First-principles data

rhombohedral InLaOP (space group R-3m, No. 166) was studied in r2SCAN, where its B/G equals 1.81, its longitudinal sound velocity v<sub>L</sub> equals 5.01 km/s, its shear wave velocity equals 2.83 km/s, its Debye-averaged speed of sound equals 3.14 km/s, its Debye temperature equals 334 K and its minimum lattice thermal conductivity equals 0.75 W/(m·K).

monoclinic Se<sub>5</sub>SiY<sub>5</sub> (space group C2/m, No. 12) was studied in r2SCAN+rVV10, where its volume-normalized absorption cross section of a small nanosphere in water (400–700 nm) equals 9.9 μm²/μm³ and its volume-normalized absorption cross section of a small nanosphere in water (700–1350 nm) equals 7.6 μm²/μm³.

Within r2SCAN, Sr2Au4GaSi3 (space group P-4m2) is found to have a principal EFG component V<sub>zz</sub> at the Sr site of 2.14 ×10²¹ V/m², a Sr-site field-gradient asymmetry parameter of 0.40, a magnitude of e²qQ/h at the Sr site of 15.8 MHz, a highest zero-field quadrupole resonance frequency of the Sr nuclei of 2.60 MHz, a principal EFG component V<sub>zz</sub> at the Ga site of -5.19 ×10²¹ V/m² and a Ga-site field-gradient asymmetry parameter of 0.00.

tetragonal intermetallic CaHf<sub>2</sub>Pd<sub>3</sub> (space group P4/mmm, No. 123) was studied in r2SCAN, where its shear modulus μ equals 35.3 GPa, its E-modulus equals 95.0 GPa, its ν equals 0.34, its calculated density equals 10 g cm⁻³, its bulk modulus equals 102 GPa and its universal anisotropy index A^U equals 0.50.

Within r2SCAN, tetragonal intermetallic Rh<sub>4</sub>PdPt<sub>4</sub> (space group I4/mmm, No. 139) is found to have a resistivity–mean free path product along the worst axis of 6.74 ×10⁻¹⁶ Ω m² and a degree of transport spin polarisation of 22 %.

Mg2Ni3Zn (space group P63/mmc) was studied in r2SCAN, where its bulk modulus B<sub>0</sub> equals 122 GPa.

orthorhombic Cs<sub>2</sub>GeNaSb<sub>2</sub> (space group Ibam, No. 72) was studied in HSE06, where its computed E<sub>gap</sub> equals 0.00 eV.

CrSnF4 (space group C2/c) was studied in r2SCAN+U shifted to the HSE06 gap, where its static refractive index n(0) equals 1.76, its ε<sub>inf</sub> equals 3.08, its n at 589 nm equals 1.80, its zero-frequency electronic birefringence Δn(0) equals 0.016, its optical birefringence at 589 nm equals 0.027 and its V<sub>d</sub> equals 24.

Within r2SCAN+rVV10, SrLaPt (space group Pmmn) is found to have an atomic volume of 36.6 A^3/atom.

Within r2SCAN, tetragonal SrRu<sub>2</sub>Ga<sub>2</sub>B (strontium ruthenium gallium boride) (space group P4/mmm, No. 123) is found to have a bulk modulus B<sub>0</sub> of 118 GPa.

Within r2SCAN, Fe2Rh3Pt3 (space group Pmmm) is found to have a D(E<sub>F</sub>) with spin-orbit interaction of 0.58 per eV per atom and a cohesion energy calculated with SO coupling of 5.29 eV per atom.

orthorhombic Cl<sub>2</sub>O<sub>2</sub>ScV (space group Pmm2, No. 25) was studied in r2SCAN+U+rVV10 shifted to the HSE06 gap, where its direct absorption onset at α = 1 μm⁻¹ equals 2.94 eV, its computed absorption onset energy minus bandgap equals 0.09 eV, its direct absorption onset at α = 10 μm⁻¹ equals 5.33 eV, its 589 nm absorption coefficient due to k-conserving transitions equals 0.00 per μm and its limiting efficiency of a 0.5-micrometre-thick solar cell based on the direct absorption spectrum equals 2.5 %.

Within r2SCAN, Ni14SiP (space group P4/mmm) is found to have a magnetization of 0.52 T and a spin polarisation P(E<sub>F</sub>) of -75 %.

orthorhombic Sr<sub>3</sub>CuFe<sub>2</sub>O<sub>8</sub> (strontium copper iron oxide) (space group Pmm2, No. 25) was studied in HSE06, where its computed E<sub>gap</sub> equals 0.00 eV.

orthorhombic Cu<sub>2</sub>Ge<sub>2</sub>La<sub>3</sub>Rh<sub>2</sub>Si<sub>2</sub> (space group Immm, No. 71) was studied in r2SCAN, where its shear modulus μ equals 63.0 GPa, its E-modulus equals 159 GPa, its ν equals 0.26, its calculated density equals 7.26 g cm⁻³, its bulk modulus equals 109 GPa and its universal anisotropy index A^U equals 0.12.

Within r2SCAN+rVV10, rhombohedral N (space group R-3c, No. 167) is found to have a 11 component of the elastic stiffness tensor in Voigt notation of 4.8 GPa, a 12 component of the elastic stiffness tensor in Voigt notation of 2.3 GPa, a 13 component of the elastic stiffness tensor in Voigt notation of 2.5 GPa, a 33 component of the elastic stiffness tensor in Voigt notation of 4.6 GPa, a 44 component of the elastic stiffness tensor in Voigt notation of 1.6 GPa and a 14 component of the elastic stiffness tensor in Voigt notation of 0.0 GPa.

Mg3Mn2Si4O14 (space group C2/c) was studied in r2SCAN+U, where its closest Si–O contact distance equals 1.60 Å, its closest Mn–O contact distance equals 1.86 Å and its closest Mg–O contact distance equals 1.99 Å.

Within r2SCAN, Ba7Pd2Ag2 (space group Imm2) is found to have a PDOS(E<sub>F</sub>) of barium 5d orbitals per eV per atom of Ba of 0.87, a PDOS(E<sub>F</sub>) of palladium 4d orbitals per eV per atom of Pd of 0.086 and a PDOS(E<sub>F</sub>) of silver 4d orbitals per eV per atom of Ag of 0.028.

cubic intermetallic Y<sub>4</sub>PdAl (space group F-43m, No. 216) was studied in r2SCAN, where its closest Y–Pd contact distance equals 2.86 Å, its first-neighbor distance r(Al–Al) equals 3.01 Å and its closest Y–Al contact distance equals 3.29 Å.

triclinic C<sub>14</sub>H<sub>14</sub>N<sub>4</sub>O<sub>4</sub> (space group P-1, No. 2) was studied in HSE06, where its computed direct gap E<sub>g</sub>^dir equals 3.18 eV and its computed band gap in the presence of spin-orbit coupling equals 3.14 eV.

Within r2SCAN shifted to the HSE06 gap, triclinic GaPSeS3 (space group P1) is found to have a direct absorption onset at α = 1 μm⁻¹ of 3.73 eV, a computed absorption onset energy minus bandgap of 0.59 eV, a direct absorption onset at α = 10 μm⁻¹ of 4.07 eV, a 589 nm absorption coefficient due to k-conserving transitions of 0.00 per μm and a limiting efficiency of a 0.5-micrometre-thick solar cell based on the direct absorption spectrum of 0.6 %.

tetragonal intermetallic LaRh<sub>2</sub>Al<sub>2</sub> (space group I4/mmm, No. 139) was studied in r2SCAN, where its heat of formation equals -0.92 eV per atom.

Within r2SCAN+rVV10, Rb3TbY2S6 (space group C2/m) is found to have a conduction-band effective mass of 0.55 m_0.

Within r2SCAN, tetragonal Hf<sub>2</sub>Fe<sub>5</sub>AlB<sub>2</sub> (hafnium iron aluminum boride) (space group P4/mbm, No. 127) is found to have a magnitude of e²qQ/h at the Al site of 1.68 MHz, a highest zero-field quadrupole resonance frequency of the Al nuclei of 0.504 MHz, a principal EFG component V<sub>zz</sub> at the B site of -0.23 ×10²¹ V/m², a B-site field-gradient asymmetry parameter of 0.54, a magnitude of e²qQ/h at the B site of 0.225 MHz and a highest zero-field quadrupole resonance frequency of the B nuclei of 0.118 MHz.